r2SCAN+rVV10 run on Fr₂TaI₆ (francium tantalum iodide) (I4/mmm) finished: μ_0M_s = 0.030 T
DFT (r2SCAN) run on Mo₉NiSi₆ (molybdenum nickel silicide) (I-42m) finished: molybdenum 4d density of states at the Fermi energy per eV per molybdenum atom = 0.72, nickel 3d density of states at the Fermi energy per eV per nickel atom = 0.65, silicon 3p density of states at the Fermi energy per eV per silicon atom = 0.10
DFT (r2SCAN) run on NbFe4Co (F-43m) finished: 450 nm reflectance = 51 %, 550 nm reflectance = 61 %, 633 nm reflectance = 62 %, 650 nm reflectance = 62 %
DFT (r2SCAN) run on Y₃Ni₈Sn intermetallic (R3m) finished: μ_0M_s = 0.023 T, spin polarization at the Fermi level = -6 %
r2SCAN+U run on Tl₂Nb₆VCl₁₈ (thallium niobium vanadium chloride) (R-3) finished: slope of Eg versus pressure = -17.0 meV/GPa, theoretical volume deformation potential of the band gap aV = 0.55 eV, theoretical slope of the minimum direct gap vs. ln(V/V0) = 0.41 eV, logarithmic volume derivative of the magnetic moment = -0.02, bulk modulus under hydrostatic loading = 32.4 GPa
DFT (r2SCAN) run on Ir₂CrGa intermetallic (P4/mmm) finished: average interband ε₂ between 800 and 2500 nm = 42
DFT (r2SCAN) run on Ce₂MgSi₂ (cerium magnesium silicide) (P4/mbm) finished: magnesium electric field gradient (Vzz) = -0.11 ×10²¹ V/m², EFG asymmetry parameter η at the Mg site = 0.17, unsigned quadrupole coupling constant (QCC) of Mg = 0.529 MHz, highest NQR transition frequency for Mg = 0.158 MHz, silicon electric field gradient (Vzz) = -2.94 ×10²¹ V/m², EFG asymmetry parameter η at the Si site = 0.51
DFT (r2SCAN) run on YScHf2N4 (Imma) finished: light transmittance τv of a 10 nm layer = 90 %, energy width ΔE of the hyperbolic window = 0.00 eV, average interband ε₂ between 800 and 2500 nm = 3.1